a-SiOₓ (x = 1.5, Si44O66 model), reaction Si-O + NH3 → Si-NH2 + H-O of one molecule with one Si-O bond, single 1.63 Å Si-O bond singled out for a low TS, attacked Si center bearing 3 O and 1 Si, outgoing O attached to 2 Si with its other bond 157° from the one that breaks by PBE0-D3(BJ) on r2SCAN+rVV10 geometries (remark: the glass is a bond-switching model; the highest of 2 saddles; a higher saddle may lie on the way) -> calculated HOMO–LUMO gap of the transition-state cell at Γ 4.56 eV
non-crystalline La2Si2O7, reaction La-O + H2 → La-H + H-O of one molecule with one La-O bond, at a representative 2.64 Å La–O bond, with the attacked La coordinated by 8 O, and the leaving O by 1 Si and 3 La at 94°, 98° and 113° to that bond by PBE0-D3(BJ) on r2SCAN+rVV10 geometries (remark: a learned potential made the glass; the attacked bond doesn't fully break) -> calculated HOMO–LUMO gap of the transition-state cell at Γ 5.85 eV, calculated zone-centre energy gap of the cell at the product geometry 5.71 eV